Formula, Case, Functional, Remark, E_el(product complex) − E_el(separated reactants) [kJ mol⁻¹]
hydrolytic cleavage of the indium–phosphorus bond of the InP model compound InCl2(H2O)-PH2 by H2O in an aqueous medium, "hydrolysis in pure water, 3 additional explicit water molecules", ωB97M-V/SMD//B3LYP-D4, this method missed its lab check; includes the metal's uptake of water; the metal may hold too few waters, -17.5
F⁻-induced Si–O bond scission in the SiO2 model cluster Si(OSiH3)3-OH in water, "3 additional explicit water molecules, 1 M etchant, associative mechanism", ωB97M-V/SMD//B3LYP-D4, this method missed its lab check, 16.0